r2SCAN+rVV10 run on clean Si(111)-(2×2) with adatoms, reaction SiH2I2(g) → SiH2I* + I* (dissociative adsorption; SiH2I goes to the Si rest atom and I to the Si adatom) at an adatom and the nearest rest atom (bare Si and bare Si), 1.54 nm² supercell finished: transition-state interatomic distance of the Si–Si bond made in the reaction = 2.81 Å, transition-state interatomic distance of the I–Si bond made in the reaction = 3.72 Å, transition-state interatomic distance of the Si–I bond broken in the reaction = 2.47 Å, ν_i(TS), lower bound = 23 cm^-1